Calculated properties

Compound  Space group  System  Method  Remark  Result
wurtzite gallium nitride  #186  Mn-H pair (Mn_Ga–H_i), charge +1, spin 2, about Cs symmetry, nucleus: Ga with 4 N at 1.93 to 1.95 Å, 3.32 Å from the atom with the most spin, mean of 2 alike  r2SCAN on HSE06 geometries  -  ⁶⁹Ga quadrupole coupling constant -5.50 MHz; spin density integrated over the atom's Voronoi cell 0.012 electrons
monoclinic gallium oxide  -  Li-Li pair (Li_Ga–Li_i), charge 0, spin 1/2, on the Ga site with 4 O at a mean 1.84 Å, about C1 symmetry, nucleus: Ga with 4 O at 1.82 to 1.87 Å, 3.26 Å from the atom with the most spin  DD-PBE0 on HSE06 geometries  a lower, rearranged state exists; the sign means little, as η is near 1  ⁶⁹Ga quadrupole coupling constant 16.1 MHz